Simulation summary

According to r2SCAN on HSE06 geometries, S on N's site next to Zn on Al's site in wurtzite AlN (space group P63mc) (charge +1, spin 1/2, about Cs symmetry, nucleus: Al with 4 N at 1.89 Å, 2.87 Å from the atom with the most spin) has a ²⁷Al quadrupolar coupling constant of 1.19 MHz and a local spin population from Voronoi analysis of -0.003 electrons.
According to HSE, hafnium substituting for aluminum neighboring nitrogen substituting for oxygen in theta-alumina (space group No. 12) (charge -1, spin 1/2, on the Al site with 6 O at a mean 1.93 Å and the O site with 4 Al at a mean 1.93 Å, about Cs symmetry, nucleus: Al with 4 O at 1.75 to 1.80 Å, 2.98 Å from the atom with the most spin, mean of 2 alike) has a ²⁷Al quadrupolar coupling constant of -5.55 MHz, an asymmetry parameter η of 0.84, a local spin population from Voronoi analysis of 0.117 electrons, a site-projected net spin of s character (PAW sphere) of 0.004 electrons, a Np↑ − Np↓ in the atom's PAW sphere of 0.014 electrons and a d-projected spin magnetization within the atom's PAW sphere of 0.013 electrons.